AuAg₂Sb₄ [C2/m]; DFT-r2SCAN; E_form 0.14 eV atom⁻¹
manganous pyrophosphate (Mn₂P₂O₇) [P2₁/c]; SCAN (remark: doubtful: it includes the strain energy of another functional's geometry); E_form -2.42 eV atom⁻¹
RuPd3GeSi3 [R3]; MACE-MPA-0 (machine-learned potential); E_form -0.45 eV atom⁻¹
HgMgSe2 [Cmc21]; DFT-r2SCAN; E_form -0.78 eV atom⁻¹
AuNa₄I₅ [R3̄m]; SevenNet-0 (machine-learned potential); E_form -1.08 eV atom⁻¹
Bi₂CuAgO₂Se₂ [P4̄m2]; MACE-MPA-0 (machine-learned potential); E_form -0.71 eV atom⁻¹
NbMo2O6 [P42/mnm]; mBEEF (remark: doubtful: it includes the strain energy of another functional's geometry); E_form -2.26 eV atom⁻¹
TaRbBr₆ [R3̄m]; DFT-r2SCAN; E_form -1.47 eV atom⁻¹
LaTaO4 [Cmc21]; optB88-vdW (remark: doubtful: it includes the strain energy of another functional's geometry); E_form -3.56 eV atom⁻¹
Co₅InS₈ [C2/m]; DFT-PBEsol; E_form -0.48 eV atom⁻¹
hafnium disulphide (HfS₂) [Fd3̄m]; DFT-r2SCAN (remark: doubtful: it includes the strain energy of another functional's geometry); E_form -1.83 eV atom⁻¹
GaMn₃Ni₂O₈ [P2/c]; PBE+U; E_form -1.78 eV atom⁻¹
PdPt₂Se₆ [P3̄1c]; MACE-MPA-0 (machine-learned potential) (remark: doubtful: it includes the strain energy of another functional's geometry); E_form -0.34 eV atom⁻¹
Pt₃Zr₂Mg₂ [R3̄m]; DFT-r2SCAN; E_form -0.95 eV atom⁻¹
Fe₂Mn₇O₆ [C2/m]; DFT-r2SCAN; E_form -1.27 eV atom⁻¹
NbZr₂Sb [Ama2]; DFT-PBEsol; E_form -0.39 eV atom⁻¹